DFT results

According to HSE06, the (Ga_As–H_i) defect complex in ZB GaAs (charge 0, spin 1/2, about Cs symmetry, nucleus: As with 4 Ga at 2.43 to 2.46 Å, 3.87 Å from the atom with the most spin) (remark: the isotropic part lacks core polarization; in a test radical the isotropic part was over 25% off the all-electron value) has a principal ⁷⁵As hyperfine value (smallest in size) of 15.3 MHz, a principal ⁷⁵As hyperfine value (middle in size) of 18.7 MHz and a principal ⁷⁵As hyperfine value (largest in size) of 87.3 MHz.